First-principles data

1. TiSiN2O [Cc], at a pressure of 4 GPa: GGA-PBEsol hole mass (harmonic mean over directions) 2.248 m_e
2. GeBi2Se2Te2, isolated sheet, uniaxially strained in-plane by -1%, normal to a shortest lattice vector: optB88-vdW (remark: doubtful) ionization potential 4.60 eV